First-principles data

We ran PBEsol ΔSCF on r2SCAN+rVV10 geometries on a C atom (in CHCuO2; bonded to H, 2 O and Cu) of the adsorbed product of the step O-Cu(hfac)* + HCOOH → O-Cu(O2CH)* + Hhfac (earlier: Cu(hfac)2 binds at O-H and loses hfac as Hhfac) on (101) surface of α-cristobalite SiO2 with a single-silanol density of 4.9 nm⁻² (coverage 0.61 × 10¹⁴ cm⁻²) (remark: not checked against measurements; the product may have lower forms; less sure, as electrons probably drifted into a level that the hole pulls down) and found that its C 1s CLS (ref. C bonded to H and 2 O in HCOOH gas) is -1.30 eV. We ran HSE06 ΔSCF on r2SCAN+rVV10 geometries on a C atom (in CH3AlCl; bonded to 3 H and Al) of the adsorbed product of the step O-H* + AlMe2Cl → O-AlMeCl* + CH4 on hydroxylated (001) surface of monoclinic HfO2 with 7.6 bridging OH groups per nm² (coverage 0.95 × 10¹⁴ cm⁻²) (remark: not checked against measurements; the product may have lower forms) and found that its C 1s core-level shift (CLS) referenced to C coordinated by 3 H and Al in the free AlMe2Cl molecule is -1.81 eV.